Simulation summary

the gas-phase dissociative ionization e⁻ + TiCp(OH)3 → TiCp(OH)2⁺ + OH + 2 e⁻ / r2SCAN-D4//ωB97X-D3(BJ) (remark: not checked against measurements) / 0 K thermochemical threshold energy 10.75 eV
gas-phase dissociative ionization e⁻ + SiH2Et2 → SiH2Et⁺ + C2H5 + 2 e⁻ / ωB97M-V//ωB97X-D3(BJ) (remark: not checked against measurements) / 0 K thermochemical threshold energy 10.62 eV
gas-phase reaction e + GeCl<sub>3</sub>(NiPr<sub>2</sub>) → GeCl<sub>2</sub>(NiPr<sub>2</sub>) + Cl⁺ + 2e / ωB97M-V//ωB97X-D3(BJ) (remark: not checked against measurements) / 0 K thermochemical threshold energy 16.79 eV
the gas-phase ion-pair formation e⁻ + SiHMe(OEt) → SiH(OEt)⁺ + CH3⁻ + e⁻ / r2SCAN-D4//ωB97X-D3(BJ) (remark: not checked against measurements) / 0 K thermochemical threshold energy 10.52 eV
gas-phase reaction e + RuI<sub>2</sub>(CO)<sub>2</sub> → RuI(CO)<sub>2</sub> + I⁺ + 2e / B2GP-PLYP-D3(BJ)//ωB97X-D3(BJ) (remark: not checked against measurements; includes a large, rough spin-orbit shift) / 0 K thermochemical threshold energy 12.53 eV
dissociation of an isolated ScCl<sub>3</sub>(OH<sub>2</sub>) molecule into ScCl<sub>2</sub>(OH<sub>2</sub>) and Cl⁻ upon capture of a free electron / r2SCAN-D4//ωB97X-D3(BJ) (remark: not checked against measurements) / 0 K thermochemical threshold energy 1.70 eV
the gas-phase dissociative electron attachment e⁻ + SiCl2(NH2)2 → SiCl(NH2)2⁻ + Cl / B2GP-PLYP-D3(BJ)//ωB97X-D3(BJ) (remark: not checked against measurements) / 0 K thermochemical threshold energy 3.39 eV
gas-phase ion-pair formation e⁻ + SnHMe2 → SnHMe⁺ (rearranged) + CH3⁻ + e⁻ / ωB97M-V//ωB97X-D3(BJ) (remark: not checked against measurements) / 0 K thermochemical threshold energy 8.80 eV
gas-phase dissociative electron attachment e⁻ + BCl2(dmp) → BCl2⁻ + dmp, dmp: 3-dimethylaminopropyl / ωB97M-V//ωB97X-D3(BJ) (remark: not checked against measurements) / 0 K thermochemical threshold energy 4.07 eV
the gas-phase dissociative electron attachment e⁻ + IrCp(C2H4) → Ir(C2H4) + Cp⁻ / CCSD(T)//ωB97X-D3(BJ) (remark: not checked against measurements) / 0 K thermochemical threshold energy 2.15 eV
the gas-phase dissociative electron attachment e⁻ + WCl(NH2) → W(NH2)⁻ + Cl / r2SCAN-D4//ωB97X-D3(BJ) (remark: not checked against measurements; a ground state's spin is unsure) / 0 K thermochemical threshold energy 4.32 eV
gas-phase ion-pair formation e⁻ + Ru(EtCp)Et(CO) → RuEt(CO)⁺ (rearranged) + EtCp⁻ + e⁻ / ωB97M-V//ωB97X-D3(BJ) (remark: not checked against measurements; a ground state's spin is unsure) / 0 K thermochemical threshold energy 9.39 eV
gas-phase dissociative ionization e⁻ + Zr(NEtMe)4 → Zr(NEtMe)3⁺ (rearranged) + NEtMe + 2 e⁻ / B2GP-PLYP-D3(BJ)//ωB97X-D3(BJ) (remark: not checked against measurements) / 0 K thermochemical threshold energy 8.56 eV
gas-phase EI fragmentation pathway C<sub>3</sub>F<sub>3</sub> + e⁻ → [CF<sub>2</sub>C]⁺ + CF + 2e⁻, parent molecule: trifluoropropargyl radical / r2SCAN-D4//ωB97X-D3(BJ) (remark: not checked against measurements) / 0 K thermochemical threshold energy 16.44 eV
gas-phase ion-pair formation e⁻ + Rh(hfac)(CO)2 → Rh(hfac)(CO)⁻ + CO⁺ + e⁻, hfac: hexafluoroacetylacetonato / r2SCAN-D4//ωB97X-D3(BJ) (remark: not checked against measurements) / 0 K thermochemical threshold energy 13.86 eV
gas-phase dissociative electron attachment e⁻ + BBr3(SMe2) → BBr2(SMe2)⁻ (as loosely held pieces) + Br / CCSD(T)//ωB97X-D3(BJ) (remark: not checked against measurements; a ground state's spin is unsure) / 0 K thermochemical threshold energy 3.00 eV